First-principles data

| Crystal | Symmetry | System | Theory | Remark | Result |
|---|---|---|---|---|---|
| Sr2CaPd4In3 | P-4m2 | neutral In vacancy (5-fold site), 30-atom cell | DFT-HSE06 | - | density of states within about 0.4 eV of the Fermi level 0.419 states/eV per atom |
| Au2Al | #62 | (100) face, 6.8 Å film | MACE-MPA-0 (machine-learned potential) | - | surface energy 0.95 J/m² |
| Ti2Pt2In | #127 | (100) face, 3.7 Å film | DFT-PBEsol | - | surface energy 1.94 J/m² |
| Zr3TiMo4Ge4 | #6 | - | DFT-r2SCAN | - | formation energy -0.61 eV per atom |
| TlF | - | (010) surface slab, about 9 Å thick, with In for the outermost Tl | GW (G₀W₀@r2SCAN) | - | calculated smallest direct gap 4.519 eV |
| KGeTe3 | #2 | - | DFT-r2SCAN | - | volume 37.1 Å³ per atom |
| YScCSe | #160 | - | DFT-PBEsol | - | lowest optical phonon at the zone centre (negative if imaginary) 137.5 cm⁻¹ |
| ZrRhAs | #62 | (010) face, 7.8 Å film | r2SCAN+D3(BJ)+SOC | - | work function 4.22 eV |
| γ′-TaCo3 | - | Hf(Ta) center, 1 in 8 | r2SCAN+SOC | - | density of states within about 0.4 eV of the Fermi level 0.833 states/eV per atom |
| Sn4S2OSe3Te2 | #6 | - | rev-vdW-DF2 | doubtful: the cell and its end members may not have kept one structure | energy of mixing from Sn4S3Se3Te2 and Sn4O3Se3Te2 in the Pm structure 23.31 meV/atom |
| Rb2Li2ZrTe4 | #5 | neutral Li(Zr) center, 36-atom cell, from the pure elements | PET-OMat-S (machine-learned potential) | - | formation energy 2.20 eV |
| LiHSe | #9 | - | DFT-r2SCAN | - | calculated widest gap near the Fermi level 3.263 eV; calculated gap between filled and empty levels 3.263 eV |
| Fr2MoCl6 | Fm-3m | neutral Mo vacancy, 36-atom cell | DFT-r2SCAN | - | mean outward shift of the defect site's first shell of neighbours 0.706 Å; largest shift of a host atom 0.706 Å |
| MnRhCoGa | #216 | - | MACE-MPA-0 (machine-learned potential) | - | volume 13.1 Å³ per atom |
| K2BaTa3O9 | #164 | neutral Vac(K) center, 30-atom cell, from the pure elements | MS0 | doubtful: it includes the strain energy of another functional's geometry | formation energy 1.61 eV |
| Ba8AuIn2 | C2/m | - | DFT-PBEsol | - | formation energy -0.32 eV per atom |
| MgPbSe2 | #160 | Bi(Mg) center, 1 in 7 | DFT-r2SCAN | - | substitution energy 2.71 eV |
| Cd7ZnSe5Te3 | #156 | neutral Vac(Te) center (site 3 of 3), 48-atom cell | DFT-r2SCAN | - | calculated widest gap near the Fermi level 0.645 eV; calculated gap between filled and empty levels 0.645 eV |
| NbIr3 | Pm-3m | (311) surface, 3.5 Å film | DFT-PBEsol | - | surface energy 3.48 J/m² |
| RhCoAl2 | #225 | - | SevenNet-l3i5 (machine-learned potential) | - | shear modulus (Hill average) 66.60 GPa; Young's modulus (Hill average) 180.4 GPa; elastic constant C11 269.6 GPa; elastic constant C12 174.3 GPa; elastic constant C44 83.37 GPa; Poisson's ratio (Hill average) 0.354 |
| CaPb2Te3 | - | (010) surface slab, about 10 Å thick, with Sr for the outermost Ca | DFT-r2SCAN | - | electron affinity 3.19 eV |
| NbCuSn | #62 | (010) face, 7.8 Å film | DFT-r2SCAN | - | density of states within about 0.2 eV of the Fermi level 0.506 states/eV per atom |
| HfPtSi | #62 | Al(Pt) center, 1 in 8 | DFT-HSE06 | - | substitution energy 2.38 eV |
| TiPt2Se3Te3 | #156 | - | HSE06+D3(BJ) | - | largest spin moment on one atom 0.274 μB |
| Cs2AuH5 | I4mm | (100) surface, 6.2 Å film | HSEsol | - | calculated smallest direct gap 2.790 eV |
| La3RhIn3Sn2 | P-62m | (10-10) surface, 19.9 Å film | rev-vdW-DF2 | - | density of states within about 0.2 eV of the Fermi level 0.506 states/eV per atom |
| Pd | - | (311) face, 8.2 Å film | DFT-r2SCAN | - | mean distance to the nearest neighbour 2.689 Å; distance between the film's outermost nuclei 6.861 Å; shortest distance between two atoms 2.672 Å |
| Hf2Pt3Pd | #99 | (110) face, 7.2 Å film | HSE12s | - | density of states within about 0.2 eV of the Fermi level 0.330 states/eV per atom |
| SnSe5 | #12 | - | MACE-MPA-0+D3(BJ) (machine-learned potential) | - | bulk modulus 37 GPa |
| Sc2ZrN3 | #164 | - | r2SCAN+SOC | - | density of states within about 0.2 eV of the Fermi level 0.167 states/eV per atom |
| La5Ag4Al | P4/mmm | - | GAM | - | density of states within about 0.2 eV of the Fermi level 1.258 states/eV per atom |
| paramontroseite VO2 | - | Mn(V) center, 1 in 8 | HISS | - | net spin moment of the cell 10 μB; largest spin moment on one atom 2.787 μB |